A Ga atom (bonded to 5 O; to 4 O without the defect; 3.71 Å from the defect) at an O vacancy (charge +2; the missing O was bonded to 2 In, 1 Ga and 1 Zn; nearest metals In at 2.3 Å, Zn at 2.3 Å, In at 2.9 Å, Ga at 2.9 Å and Ga at 3.4 Å) in amorphous oxide with a metal composition of In:Ga:Zn = 2:3:1 was studied in r2SCAN (remark: not checked against measurements; a learned potential made the glass; without the cell's charged background, about 0.2 eV higher per unit of positive charge; with the core hole its sign may differ), where its initial-state Ga 1s core-level binding energy shift relative to the Ga average in the defect-free film equals -0.10 eV and its defect-induced initial-state shift in the Ga 1s binding energy of the same atom equals -0.12 eV.
Within PBE0-D3(BJ)//ωB97X-D3(BJ), the initial complex formed between AlCl3 and PH3 in the gas phase before protolytic cleavage to Al(PH2)Cl2 and HCl (multiplicity = 1) (remark: not checked against measurements) is found to have an enthalpy at 298 K with respect to the infinitely separated reactants of -86.0 kJ mol⁻¹.